With r²SCAN+rVV10, we obtain for polar orthorhombic (Pca21) Hf0.5Zr0.5O2 with Ce on 6.25% of the cation sites (clamped to the polar phase's (111) plane at 0% biaxial strain, in its own lowest orientation, one quasi-random Hf15Zr15Ce2O64 cell) (remark: not checked against measurements) a shortest edge of the pseudocubic cell of 5.072 Å, a middle edge of the pseudocubic cell of 5.095 Å and a longest edge of the pseudocubic cell of 5.265 Å.
Calculations on the Al-terminated θ-CuAl2(110) / Si-terminated fluorite CoSi2(111) junction (stack order bottom → top, 4:7 coincidence-lattice match, strained by at most 1.8%, twist angle 9° between consecutive crystals' close-packed rows) with r2SCAN (remark: an idealized interface; a lower structure may exist) yield an interlayer spacing (between the lower CuAl2 and the upper CoSi2) of 1.73 Å, a shortest Al-Si distance (between the lower CuAl2 and the upper CoSi2) of 2.53 Å, a shortest Al-Co distance (between the lower CuAl2 and the upper CoSi2) of 2.28 Å, a shortest Cu-Si distance (between the lower CuAl2 and the upper CoSi2) of 2.41 Å and a shortest Cu-Co distance (between the lower CuAl2 and the upper CoSi2) of 2.35 Å.
Calculations on the gas-phase dissociative electron attachment e⁻ + ZnMe(hfac) → ZnMe⁻ + hfac (hfac: hexafluoroacetylacetonato) with r²SCAN-D4//ωB97X-D3(BJ) (remark: not checked against measurements) yield a thermochemical threshold energy at 0 K of 3.67 eV.
Calculations on the band of the rock of CH3 bonded to N (the 2nd highest in wavenumber of 3 such; 3 modes per cell) at the reacting site after the step SiMe3(NMe2) → SiMe3* + NMe2* on adsorbate-free (-111) face of monoclinic-phase HfO2 (slab model with a cell area of 1.3 nm²) with PBEsol (remark: not checked against measurements; the product may have lower forms) yield an infrared intensity (per cell, field normal to the surface) of 3.0 km/mol.
Calculations on the gas-phase dissociative electron attachment e⁻ + VO(NH2)2 → V(NH2)2 + O⁻ with B2GP-PLYP-D3(BJ)//ωB97X-D3(BJ) (remark: not checked against measurements) yield a thermochemical threshold energy at 0 K of 5.62 eV.
Calculations on the indium vacancy (VIn) in bixbyite In2O3 (Ia-3) (at the In site with 6 O neighbors (average distance 2.19 Å), spin moment 0 μB in the -1 charge state and 1 μB in the -2 charge state, with the -1 charge state in a metastable structure) with r2SCAN (remark: one charge is never the lowest (negative U); a lower electronic state was found; less sure for a partly filled level; such values missed their lab check) yield a relaxation energy (charge -1, from the geometry of charge -2) of 0.34 eV, a Huang Rhys factor (charge -1, from the geometry of charge -2) of 7.8, an effective phonon energy (charge -1, along the -1/-2 configuration coordinate) of 25 meV, a relaxation energy (charge -2, from the geometry of charge -1) of 0.31 eV, a Huang Rhys factor (charge -2, from the geometry of charge -1) of 6.6 and an effective phonon energy (charge -2, along the -1/-2 configuration coordinate) of 27 meV.
With transition-state theory on rev-vdW-DF2//r²SCAN+rVV10, we obtain for MoO2Cl2 adsorbed on a full inhibitor layer of (dimethylamino)trimethylsilane (bound by SiMe3(NMe2) → SiC5H14N* + ½ H2; 1.9 per nm²), less one molecule per cell, on clean Ru(0001) surface (1.57 nm² periodic slab model) (remark: not checked against measurements; with estimated vibrations) a Arrhenius activation energy of molecular desorption (400 °C) of 2.96 eV, a log10 of the rate constant of molecular desorption in s⁻¹ (250 °C) of -11.1, a log10 of the rate constant of molecular desorption in s⁻¹ (400 °C) of -4.7 and a log10 of the rate constant of molecular desorption in s⁻¹ (550 °C) of -0.7.
With LAK on r²SCAN geometries, we obtain for a Ga atom (bonded to 4 O; 3.85 Å from the defect) at an O vacancy holding two H (charge +2; as one H on metal and a hydroxyl; the missing O was bonded to 2 Ga and 1 Zn; nearest metals Ga at 1.7 Å, Ga at 1.9 Å, In at 4.0 Å, Ga at 4.0 Å and Zn at 4.2 Å) in amorphous InGaZnO4 of low density (5.24 g/cm³) (remark: such values missed their lab check; a learned potential made the glass) a quadrupole coupling C_Q of ⁷¹Ga of -8.0 MHz.
With a collision-limit estimate on PBE0-D3(BJ), we obtain for the gas-phase reaction ZnMe(OiPr) → Zn(OiPr) + Me (remark: not checked against measurements) a log10 of an upper bound on the high-pressure rate constant in s⁻¹ (200 °C) of -15.9, a log10 of an upper bound on the high-pressure rate constant in s⁻¹ (300 °C) of -10.0 and a log10 of an upper bound on the high-pressure rate constant in s⁻¹ (400 °C) of -5.8.
With HSE06, we obtain for an interstitial titanium atom (Ti_{i}) in 4H-SiC (P63mc) (4H polytype, charge 0, spin 1, about Cs symmetry, nucleus: C with 4 Si at 1.83 to 1.98 Å and 1 Ti at 2.13 Å, 2.13 Å from the atom with the most spin) (remark: the ground state is unsure) an isotropic ¹³C hyperfine coupling a of -3.68 MHz, an axial ¹³C hyperfine coupling b (A∥ = a + 2b) of -1.89 MHz, a net spin on the atom (in its Voronoi cell) of 0.123 electrons and a net p spin on the atom (in its PAW sphere) of 0.041 electrons.
Calculations on the reaction 2 RuSi(s) + RuO4(g) → 2 SiO2(s) + 3 Ru(s) with r²SCAN+rVV10//rev-vdW-DF2 (remark: this method missed its lab check, putting depositions too far uphill) yield an electronic reaction energy of -12.92 eV, a reaction free energy with each gas at 1 bar (200 °C) of -11.70 eV, a reaction free energy with each gas at 1 bar (300 °C) of -11.47 eV and a reaction free energy with each gas at 1 bar (400 °C) of -11.25 eV.
With r²SCAN+rVV10, we obtain for Cu(100) surface a d-band centre of top-layer Cu relative to the Fermi level of -2.51 eV.
With r²SCAN+rVV10, we obtain for one Cl2 molecule in SiO2 in a low-density amorphous state (guest stationary in the most stable position of one cell, its centre 3.52 Å from the nearest atom of the empty glass, nearest guest–host pair Cl–O at 2.91 Å) (remark: the glass is a bond-switching model) a Bader charge of the molecule of -0.02 e, a bond length in the molecule of 1.991 Å, a largest displacement of an atom of the glass of 0.04 Å and a strain energy of the glass of 0.01 eV.
With r²SCAN ΔSCF on r²SCAN+rVV10 geometries, we obtain for a Br atom (in Br3Hf; bonded to Hf; one of 3 alike) of the adsorbed product of the step Si-H* + HfBr4 → Si-HfBr3* + HBr on H–Si(100)(2×1) with one Si–H bond per dimer atom (surface coverage 0.85 nm⁻²) (remark: not checked against measurements; the product may have lower forms) a core-level Br 3d5/2 binding-energy shift (relative to Br bonded to Hf in gaseous HfBr4) of -1.52 eV, an initial-state part of the Br 3d5/2 shift (relative to Br bonded to Hf in gaseous HfBr4) of -0.09 eV and a final-state (screening) part of the Br 3d5/2 shift (relative to Br bonded to Hf in gaseous HfBr4) of -1.43 eV.
With r²SCAN+rVV10, we obtain for the reaction Ge-O + H2O → Ge-OH + H-O of one molecule with one Ge-O bond in vitreous GeO2 (one site selected for a low-lying transition state and product, d(Ge–O) = 1.77 Å, ∠Ge–O–Ge = 114°, attacked Ge with 4 O neighbors, leaving O with 2 Ge) (remark: this method missed its lab check on reaction energies; a learned potential made the glass) a reaction energy (from the free gas and the empty glass, negative if favourable) of -0.90 eV.
Calculations on [GeF5(OH)]²⁻ + HF ⇌ [GeF6]²⁻ + H2O in water with LC-ωPBE-D3(BJ)/SMD//B3LYP-D4 with no outer waters (remark: not checked against measurements, and ωB97M-V/SMD's mean absolute error on binding constants is 8.1 log units) yield a log10 of the equilibrium constant at 25 °C of 8.6.